1. Ti₃MoCu₂ (110) surface [P4/mmm, no. 123], 4.4-Å-thick slab: DFT (LDA) work function 4.54 eV
2. SrCo₂Sb₂ (101) surface [I4/mmm, no. 139], 12.0-Å-thick slab: DFT (r2SCAN) work function 4.70 eV
3. orthogersdorffite (nickel arsenic sulfide), (100) facet, 8.4-Å-thick slab: DFT (PBEsol) work function 4.91 eV
4. MgSc₂Ir, (110) film, roughly 9 angstroms thick, using the ordered phase's crystallographic axes, outermost iridium atoms replaced by rhodium: DFT (r2SCAN) work function 3.65 eV
5. Zr₂Ta₃Ir (101̄0) surface [P6₃/mmc, no. 194], 9.5-Å-thick slab: TASK work function 3.41 eV
6. FeIr₂Pd (112̄0) surface [R3m, no. 160], 5.4-Å-thick slab: DFT (r2SCAN) work function 4.95 eV
7. Pd₇SnGe₂ (100) surface [I4/mmm, no. 139], 8.0-Å-thick slab: DFT (PBEsol) work function 4.65 eV
8. PtGaSi, (101) film, about 10 Å thick (on the ordered crystal's own axes), with Al for the outermost Ga: MS-PBEl work function 4.57 eV